DFT results

Q: What does HSE06 give for Fe substituting for Ga in gallium(III) nitride (GaN) (charge -1, spin 2, about Cs symmetry, nucleus: Ga with 4 N at 1.91 to 1.96 Å, 3.17 Å from the atom with the most spin, mean of 2 alike)?
A: The quadrupole coupling eQVzz/h of ⁶⁹Ga is -12.5 MHz, the field-gradient asymmetry η is 0.19, the net spin on the atom (in its Voronoi cell) is 0.008 electrons, the net s spin on the atom (in its PAW sphere) is 0.002 electrons, the net p spin on the atom (in its PAW sphere) is 0.003 electrons and the net d spin on the atom (in its PAW sphere) is 0.003 electrons.